Formula & Space group & Functional & Result \\
\hline
K2CuCl5 & I4mm & optB86b-vdW & enthalpy of formation -1.38 eV/atom \\
α-zirconium sulfate & - & hybrid DFT (HSE06) & phonon thermal conductivity in the direction of highest conductivity at room temperature from HSE06 Boltzmann transport calculations 1.57 W/(m·K) \\